Calculated properties

When titanium orthosilicate [Pmma] is calculated with PBEsol (remark: doubtful), the conduction-band effective mass is 1.30 m0.

We ran PBE on hafnium titanate [P2_12_12] (-3% (001) biaxial strain) (remark: doubtful) and found that its conduction-band effective mass is 6.83 m0.

When SiO2 [C2221] (-4.5% biaxial strain in the (100) plane, other dimensions held) is calculated with PBEsol, the conduction-band effective mass is 0.53 m0. In the lab, SiO2 (amorphous) shows an electron mass of 0.5 m_e (film, tunnelling effective mass, thermally grown thin oxide, Fowler-Nordheim tunnelling).

We ran PBE on Ag5Cl3I2 [Immm] (+2% biaxial strain in the (001) plane) and found that its conduction-band effective mass is 0.21 m0.

We ran PBE on hafnium zirconate [P4/mmm] (at a pressure of 4 GPa) (remark: doubtful) and found that its conduction-band effective mass is 0.86 m0.

We ran rSCAN on zirconium titanate [P-4m2] (at a pressure of 5 GPa) (remark: doubtful) and found that its conduction-band effective mass is 1.11 m0.

When TiSiC2 [P3m1] (+1.2% (0001) biaxial strain) is calculated with GLLB-SC (remark: doubtful), the conduction-band effective mass is 0.39 m0.

We ran GLLB-SC on WMoSe4 [P-6m2] (+2.4% (0001) biaxial strain) and found that its conduction-band effective mass is 0.71 m0.

When PbSc2B2O7 [R32] is calculated with r2SCAN (remark: doubtful), the conduction-band effective mass is 1.98 m0.

When potassium hexabromoselenate(IV) [Fm-3m] is calculated with PBE, the conduction-band effective mass is 0.39 m0.

When Sc3B4N7 [Cm] (at a pressure of 2 GPa) is calculated with r2SCAN+rVV10, the conduction-band effective mass is 0.59 m0.

We ran PBE on MgSnP2 [I-42d] and found that its conduction-band effective mass is 0.13 m0.

When LaScO3 [P3m1] (at 4 GPa) is calculated with r2SCAN, the conduction-band effective mass is 1.05 m0.

We ran rVV10 on Mg4As2Se [P-6m2] and found that its conduction-band effective mass is 0.11 m0.

When m-zirconium oxide (-1.6% (010) biaxial strain) is calculated with rev-vdW-DF2 (remark: doubtful), the conduction-band effective mass is 1.24 m0.

When InAl4Sb5 [R3m] is calculated with PBEsol (remark: doubtful), the conduction-band effective mass is 0.16 m0.

We ran LAK on Sr3Zr2O7 [I4/mmm] and found that its conduction-band effective mass is 0.56 m0.

We ran PBEsol on SiGe [Cm] (+2.4% uniaxial strain along [010], other dimensions held) and found that its conduction-band effective mass is 0.29 m0.

We ran PBEsol on YAlTaNbO8 [P2] (on the lattice of YScTaNbO8) (remark: doubtful) and found that its conduction-band effective mass is 2.93 m0.

When WSSe [P-6m2] is calculated with PW91 (remark: doubtful), the conduction-band effective mass is 0.44 m0.

When WMoS4 [Pm] (+1.5% (001) biaxial strain) is calculated with GFN1-xTB (tight binding) (remark: doubtful), the conduction-band effective mass is 0.70 m0.

We ran AM05 on Si3GeO8 [C2] and found that its conduction-band effective mass is 0.67 m0.

We ran LDA on Al2BiSe4 [P4/nnc] (constrained to the Ga2BiSe4 lattice) and found that its conduction-band effective mass is 0.41 m0.

We ran PBEsol on Cd4ZnSe5 [I-4m2] ([001] axis strained uniaxially by -0.8%) and found that its conduction-band effective mass is 0.06 m0.

When YScInN3 [I4mm] (+1.5% (110) biaxial strain) is calculated with PBE (remark: doubtful), the conduction-band effective mass is 0.31 m0.

We ran PBE+D3(BJ) on GaAlN2 [P3m1] (-1% (0001) biaxial strain) and found that its conduction-band effective mass is 0.25 m0.

We ran rev-vdW-DF2 on MoSeTe [R3m] and found that its conduction-band effective mass is 0.54 m0.

When BST 50/50 [Imm2] is calculated with PBEsol, the conduction-band effective mass is 0.62 m0.

We ran PBEsol on RbAg3BrICl2 [P4/mmm] and found that its conduction-band effective mass is 0.23 m0.

When Sr2TiPbO6 [Fm-3m] is calculated with PBE, the conduction-band effective mass is 0.37 m0.

When 3C-germanium carbide (+2% (001) biaxial strain) is calculated with PBEsol, the conduction-band effective mass is 0.33 m0.

We ran GFN1-xTB (tight binding) on GeC5 [P3m1] (-1.2% (0001) biaxial strain) and found that its conduction-band effective mass is 0.79 m0.